DFT results

- rhombohedral GeSbSe₃ [R-3], uniaxially strained by +0.5% along [1-100]: rVV10 lowest optical phonon at the zone centre (negative if imaginary) 34.81 cm⁻¹
- monoclinic MgV₂S₄ [C2/m], using the MgV₂Se₄ cell parameters: DFT-r2SCAN mean distance to the nearest neighbour 2.453 Å, mean distance from the S site to its first shell of neighbours 2.542 Å
- tetragonal Ti₄MoNi [P4/mmm]: MACE-MPA-0 (machine-learned potential) volume 15.5 Å³/atom
- rhombohedral ordered AlP₀.₆As₀.₄ [R3m]: DFT-HSE06 (remark: without LO-TO splitting) highest zone-center phonon 467 cm-1
- Zr2VC2N [P-3m1]: DFT-PBEsol resistivity times mean free path, ρλ (in the basal plane) 17.38 10⁻¹⁶ Ω m², resistivity times mean free path, ρλ (along c) 36.06 10⁻¹⁶ Ω m², Poisson's ratio (Hill average) 0.212, longitudinal speed of sound in a polycrystal 8.767 km/s, transverse speed of sound in a polycrystal 5.297 km/s, elastic Debye temperature 782.3 K
- monoclinic ordered Zr₂In₀.₅Ga₀.₅ [C2/m]: AM05 (remark: doubtful: it includes the strain energy of another functional's geometry) formation energy -0.33 eV/atom
- rhombohedral ordered HgS₀.₈Te₀.₂ [R3m]: MACE-MPA-0+D3(BJ) (machine-learned potential) volume 27.8 Å³/atom
- cubic MnPd₂Pb [Fm-3m], -1.2% equibiaxial strain in (001): DFT-PBEsol lowest optical phonon at the zone centre (negative if imaginary) 92.13 cm⁻¹
- BeZnSn2As4 [I-42m]: DFT-PBEsol lowest optical phonon at the zone centre (negative if imaginary) 66.95 cm⁻¹
- rhombohedral ZnIrF₆ [R-3]: WC magnetic moment 0.12 μB/atom
- tetragonal Ba₃MgN₂O [P4/mmm]: GW (G0W0@HSE06) calculated band gap 1.03 eV
- rhombohedral SrCaBi₂O₆ [R3], -2.25% equibiaxial strain in (10-10): rev-vdW-DF2 calculated smallest direct gap 2.023 eV
- tetragonal CsP₃ [I4/mcm]: MACE-MPA-0 (machine-learned potential) (remark: doubtful: it relaxed to a cell whose proportions differ from the given one's by over 8%) volume 35.3 Å³/atom
- tetragonal TaPd₂ [I4/mmm]: DFT (LDA) density of states within about 0.2 eV of the Fermi level 0.530 states/eV per atom, mean Fermi velocity 3.974 10⁵ m/s
- rhombohedral Cd₄Zn₃S₅Te₂ [R3m], -0.5% equibiaxial strain in (0001): Stillinger-Weber (force field) (remark: without LO-TO splitting) highest zone-center phonon 434 cm-1
- Cu3TaS2Te2 [Cmm2], at 4 GPa: DFT-r2SCAN lowest optical phonon at the zone centre (negative if imaginary) 67.16 cm⁻¹, mean electronic relative permittivity 8.104, long-wavelength refractive index (mean over directions) 2.847
- orthorhombic KLi₂Bi [Pmmn]: DFT-PBEsol volume 28.3 Å³/atom
- hexagonal ZnP₂ (zinc diphosphide) [P6₃/mmc]: DFT (LDA) (remark: doubtful) density of states within about 0.2 eV of the Fermi level 0.332 states/eV per atom
- Sn3PtS6Se2 [P3m1], -1.2% uniaxial strain along [11-20]: rVV10 energy relative to the unstrained cell 1.133 meV/atom, uniaxial stress, positive in tension -1.304 GPa
- Ti5Cu [P4/mmm]: MACE-MPA-0 (machine-learned potential) (remark: without LO-TO splitting) highest zone-center phonon 232 cm-1
- monoclinic CuAl₂Se₃I [Cm]: HSE12s+SOC calculated band gap 2.53 eV
- orthorhombic BaSrCdAs₂ [Cmc2₁]: r²SCAN+D3(BJ)-ATM lowest optical phonon at the zone centre (negative if imaginary) 62.28 cm⁻¹
- tetragonal CuMg₂AlS₄ [I-42m]: DFT-PBEsol mean electronic relative permittivity 5.384, long-wavelength refractive index (mean over directions) 2.320, birefringence (extraordinary less ordinary index) -0.082
- cubic MgYCu₂ [Fm-3m]: TM density of states within about 0.2 eV of the Fermi level 0.797 states/eV per atom, mean Fermi velocity 4.523 10⁵ m/s
- ZrSiC2 [P63mc]: DFT-PBEsol (remark: doubtful) lattice constant c 10.84 Å
- WRu5 [P-62m]: r²SCAN+SOC volume 13.9 Å³/atom
- ilmenite-type zinc metagermanate, under biaxial strain of +2.4% in the (0001) plane, other dimensions fixed: DFT-PBEsol (remark: without LO-TO splitting) highest zone-center phonon 638 cm-1
- hexagonal AgCuNi₂O₄ [P-6m2]: DFT-PBEsol density 6.897 g/cm³, mean distance to the nearest neighbour 1.905 Å, lattice constant a 2.900 Å, lattice constant c 11.66 Å, mean distance from the Ni site to its 6 nearest neighbours 1.935 Å
- orthorhombic Ca₂ZnO₃ [Pnma]: DFT-PBEsol shear modulus (Hill average) 60.12 GPa, Young's modulus (Hill average) 153.2 GPa, Poisson's ratio (Hill average) 0.274, longitudinal speed of sound in a polycrystal 6.674 km/s, transverse speed of sound in a polycrystal 3.722 km/s
- tetragonal Mg₂NbPd₃ [P4/mmm], under biaxial strain of +2% in the (100) plane, other dimensions fixed: DFT-r2SCAN lowest optical phonon at the zone centre (negative if imaginary) 76.26 cm⁻¹
- monoclinic YSc₃Al₂N₆ [P2/m]: vdW-DF3-opt2 volume 11.1 Å³/atom
- tetragonal BaGa₄Al₃ [P4/mmm]: AM05 volume 21.1 Å³/atom